1. NiMnF6 (space group R-3): r²SCAN lattice constant a 4.904 Å, lattice constant c 13.15 Å [observed: a = 4.91, c = 13.17 Å (LiSbF6 type)]
2. 4H-gallium selenide, Te-for-Se substitution (site 3 of 4), on 1 of 24 sublattice sites: r2SCAN+D3(BJ) lattice constant a 3.767 Å, lattice constant c 32.30 Å, mean distance from the doped site to its 3 nearest neighbours 2.620 Å, change in volume per atom 1.034 %
3. AlCu4Ag2 (space group R3m), Ni-for-Cu substitution (site 3 of 4), dopant: Ni, 25%: GGA-PBEsol lattice constant a 2.708 Å, lattice constant c 44.22 Å, mean distance from the doped site to its 12 nearest neighbours 2.637 Å, change in volume per atom -1.475 %
4. Ag2LiPO4 (space group I-4): r²SCAN lattice constant a 4.892 Å, lattice constant c 8.159 Å, density 5.404 g/cm³, mean distance to the nearest neighbour 1.802 Å, mean distance from Ag to its 4 nearest neighbours 2.385 Å
5. LaBiAl2O6 (space group R3): r²SCAN lattice constant a 5.371 Å, lattice constant c 13.15 Å
6. perovskite TiYO3 (space group Pnma), N-for-O substitution (4-fold site), on 1 of 24 sublattice sites: r²SCAN lattice constant a 5.672 Å, lattice constant b 7.636 Å, lattice constant c 5.307 Å, mean distance from the doped site to its 4 nearest neighbours 2.124 Å, change in volume per atom -0.087 %
7. CoLa2CaO6 (space group R-3): r²SCAN lattice constant a 5.747 Å, lattice constant c 13.35 Å
8. TiPdSi (space group P-62m): r²SCAN lattice constant a 6.411 Å, lattice constant c 3.730 Å, density 6.842 g/cm³, mean distance to the nearest neighbour 2.507 Å, shortest distance between two atoms 2.420 Å
9. In4NP3 (space group Amm2), Si-for-In substitution (next to 4 P), on 1 of 16 sublattice sites: r²SCAN lattice constant a 3.987 Å, lattice constant b 8.011 Å, lattice constant c 11.29 Å, mean distance from the doped site to its 4 nearest neighbours 2.247 Å, change in volume per atom -1.884 %
10. GeAs2Te4 (space group R-3m), Ru substituting for Ge, 1 in 4: r2SCAN+rVV10 lattice constant a 4.079 Å, lattice constant c 39.91 Å, mean distance from the doped site to its 6 nearest neighbours 2.680 Å, change in volume per atom -1.357 %
11. SrAl, (11-20) film, about 9 Å thick: GGA-PBEsol lattice constant a 7.738 Å, lattice constant b 8.661 Å, mean distance to the nearest neighbour 2.955 Å, height between the outermost atoms 6.821 Å
12. ordered Cd0.25Mg0.5Zn0.25S (space group C2): r²SCAN lattice constant a 7.971 Å, lattice constant b 11.30 Å, lattice constant c 5.636 Å, density 3.280 g/cm³, mean distance to the nearest neighbour 2.398 Å, mean distance from Mg to its 4 nearest neighbours 2.443 Å
13. Mg2Mo3O8 (space group P63mc), V substituting for Mo, 1 in 6: r²SCAN (remark: doubtful: the cells may differ in a second way, such as a distortion that only some of them made, so their differences needn't come from the stated change) lattice constant a 5.752 Å, lattice constant c 10.06 Å, mean distance from the doped site to its 6 nearest neighbours 1.973 Å, change in volume per atom -3.118 %
14. Al3Ru2 (space group I4/mmm), Li-for-Ru substitution, dopant: Li, 5.56%: r²SCAN lattice constant a 3.077 Å, lattice constant c 14.34 Å, mean distance from the doped site to its 14 nearest neighbours 2.801 Å, change in volume per atom 0.388 %
15. PbGeO4 (space group Pnc2): r²SCAN (remark: doubtful: two programs disagree under PBEsol) lattice constant a 5.104 Å
16. InIr2Sc4 (space group C2/m): r²SCAN lattice constant a 8.093 Å, lattice constant b 4.670 Å, lattice constant c 7.893 Å, density 8.045 g/cm³, mean distance to the nearest neighbour 2.739 Å, mean distance from In to its 14 nearest neighbours 3.073 Å
17. zincblende indium antimonide (space group F-43m), Se-for-In substitution, on 1 of 16 sublattice sites: r²SCAN lattice constant a 6.580 Å, mean distance from the doped site to its 4 nearest neighbours 2.875 Å, change in volume per atom 1.041 %
18. Sc4AsTe4 (space group C2/m): r²SCAN lattice constant a 13.59 Å, lattice constant b 4.058 Å, lattice constant c 10.04 Å
19. Sr2CdO3 (space group Immm): HSE lattice constant a 3.529 Å, lattice constant b 5.054 Å, lattice constant c 10.51 Å
20. AuAlS2 (space group Ibam): HSE06+D3 lattice constant a 6.346 Å, lattice constant b 9.170 Å, lattice constant c 6.024 Å, density 5.458 g/cm³, mean distance to the nearest neighbour 2.288 Å, mean distance from Al to its 4 nearest neighbours 2.274 Å
21. Ca2SnTe3 (space group Immm): HSE lattice constant a 4.517 Å, lattice constant b 6.377 Å, lattice constant c 13.60 Å, density 4.931 g/cm³, mean distance to the nearest neighbour 3.189 Å, shortest distance between two atoms 3.188 Å
22. Sc6As3PS2 (space group P-1), N-for-S substitution, on 1 of 6 sublattice sites: r²SCAN lattice constant a 3.770 Å, lattice constant b 7.533 Å, lattice constant c 8.427 Å, mean distance from the doped site to its 6 nearest neighbours 2.421 Å, change in volume per atom -2.018 %
23. BeCd2SeTe2 (space group I-4m2): HSE lattice constant a 4.271 Å, lattice constant c 18.81 Å, density 5.500 g/cm³, mean distance to the nearest neighbour 2.579 Å, shortest distance between two atoms 2.502 Å
24. Ga3Sr3N5 (space group P-1): r²SCAN lattice constant a 5.932 Å, lattice constant b 7.212 Å, lattice constant c 8.684 Å